Calculated properties

When C6HF5O [Cc, #9] (-3% uniaxial strain along [100], other dimensions held) is calculated with LDA, the strain energy per atom is 1.353 meV/atom and the σ_uniaxial (tensile > 0) is -1.497 GPa.

We ran rigid-ion Morse (force field) on calcium metastannate [R-3, #148] (-1.5% biaxial strain in the (0001) plane) and found that its strain energy per atom is 5.223 meV/atom and its average in-plane stress (tensile positive) is -4.227 GPa.

We ran r²SCAN on Al8N2P4SbAs [Fmm2] (+3% uniaxial strain along [001]) and found that its strain energy per atom is 4.317 meV/atom and its σ_uniaxial (tensile > 0) is 2.573 GPa.

We ran BEEF-vdW on In2Ga3P4Sb [R3m, #160] (-4.5% uniaxial strain along [11-20], other dimensions held) and found that its strain energy per atom is 18.34 meV/atom and its σ_uniaxial (tensile > 0) is -5.404 GPa.

When beta-HgS [F-43m] (-2.4% uniaxial strain along [111]) is calculated with PBEsol, the strain energy per atom is 2.968 meV/atom and the σ_uniaxial (tensile > 0) is -1.544 GPa.

When K4NiPdS4 [C2/m, #12] (-3.6% biaxial strain in the (001) plane, other dimensions held) is calculated with PBEsol, the strain energy per atom is 16.54 meV/atom and the average in-plane stress (tensile positive) is -3.393 GPa.

When Sc2InGaO6 [R3, #146] (+1.5% uniaxial strain along [11-20]) is calculated with r²SCAN, the strain energy per atom is 1.736 meV/atom and the σ_uniaxial (tensile > 0) is 3.358 GPa.

When indium monophosphide (+6.75% shear strain between [001] and [110]) is calculated with optB86b-vdW, the strain energy per atom is 15.12 meV/atom and the shear stress σ_s is 2.757 GPa.

We ran PBEsol on In6TaVO8 [Pmm2, #25] (+1.6% biaxial strain in the (001) plane, other dimensions held) and found that its strain energy per atom is 2.028 meV/atom and its average in-plane stress (tensile positive) is 1.324 GPa.

When In3GaAs2Sb2 [Pmm2, #25] (-1.5% biaxial strain in the (001) plane) is calculated with PET-OMat-S (machine-learned potential), the strain energy per atom is 2.852 meV/atom and the average in-plane stress (tensile positive) is -0.975 GPa.

When Ba2Cu2AsSbF2 [P4mm, #99] (+1.2% biaxial strain in the (001) plane) is calculated with PET-MAD-S 1.6 (machine-learned potential), the strain energy per atom is 0.994 meV/atom and the average in-plane stress (tensile positive) is 0.554 GPa.

When Zn3CuS4 [P-43m, #215] (+2% uniaxial strain along [111]) is calculated with SevenNet-0 (machine-learned potential), the strain energy per atom is 2.384 meV/atom and the σ_uniaxial (tensile > 0) is 1.936 GPa.